Computed values

According to r2SCAN-D4//ωB97X-D3(BJ), the gas-phase ion-pair formation e⁻ + n-C3F7I → C2F5⁻ + CF2I⁺ + e⁻ (parent molecule: heptafluoro-1-iodopropane) (remark: not checked against measurements) has a thermochemical threshold E<sub>th</sub>(0 K) of 9.86 eV.
At the PBE0-D3(BJ)//ωB97X-D3(BJ) level, the gas-phase ion-pair formation e⁻ + SnCl2(NMe2)2 → SnCl(NMe2)2⁺ + Cl⁻ + e⁻ (remark: not checked against measurements; a ground state's spin is unsure) shows a thermochemical threshold E<sub>th</sub>(0 K) of 7.06 eV.
At the harmonic transition-state theory on optB88-vdW//rev-vdW-DF2 level, the reaction Cu(hfac)2* → Cu(hfac)* + hfac* on Al-terminated θ-CuAl2(001) precovered with 1.1 hfac per nm² (1.83 nm² cell, hfac: hexafluoroacetylacetonate) (remark: the same calculation in rev-vdW-DF2 missed its lab check on clean surfaces' barriers; the surface itself rearranges; the layer rearranges into a higher form than its reference, and a lower one may exist; only an estimate, as no saddle converged; may be too fast, as any rise to the separated fragments isn't counted) shows a log₁₀ of the forward rate constant k<sub>f</sub> (s⁻¹) at 200 °C of 11.8, a log₁₀ of the forward rate constant k<sub>f</sub> (s⁻¹) at 300 °C of 11.9 and a log₁₀ of the forward rate constant k<sub>f</sub> (s⁻¹) at 400 °C of 12.0.
According to rev-vdW-DF2, inward diffusion of B at the Si-terminated TaSi2(10-12) surface (1.0 B atoms/nm², from its most stable site on the surface to that up to 2.15 Å deep) (remark: not checked against measurements) has a zero-point-exclusive overall barrier height of 1.32 eV, a zero-point energy (ZPE) contribution to the activation barrier of -0.03 eV and a preexponential factor A at 300 °C of 8.4e+12 s⁻¹.